Simulation summary

vdW-DF-cx predicts that Y2ZnIn [#38] has a D(E) averaged from about 0.2 eV below to about 0.2 eV above EF of 1.047 states/eV per atom and an average electron speed at the Fermi level of 2.678 10⁵ m/s.

r²SCAN+SOC predicts that La2Ag2SiGa [#156] (remark: doubtful: it includes the strain energy of another functional's geometry) has a ΔHf of -0.55 eV atom⁻¹.

rVV10 gives Zr4S5Te3 [#156] a D(E) averaged from about 0.4 eV below to about 0.4 eV above EF of 0.359 states/eV per atom, a G_Hill of 16.96 GPa, a Hill-averaged Young's modulus of 43.56 GPa, an elastic stiffness constant C11 of 93.11 GPa, an elastic stiffness constant C12 of 23.71 GPa and an elastic stiffness constant C13 of 14.45 GPa.

HSE06 predicts that HgZn3SeTe3 [#25] (applied [100]–[010] shear of +1.12%) has a theoretical Eg of 1.19 eV.

PET-OMAD-S (machine-learned potential) predicts that In4AlAs5 [#160] has a ΔHf of -0.23 eV atom⁻¹.

TASK gives GaAl2As2Sb [#119] a theoretical smallest valence-to-conduction band gap at the same k-point of 1.970 eV.

MACE-MPA-0 (machine-learned potential) gives Mo2W3C5 [Amm2] a compression modulus of 434 GPa.

PBEsol gives GeCu2O4 [#15] (+2.4% uniaxial deformation along [100]) (remark: without LO-TO splitting) a top zone-centre optical mode of 712 cm^-1.